Computed values

Li2Nb2Se3Te (space group P3m1); DFT-PBEsol; calculated min. direct gap 0.996 eV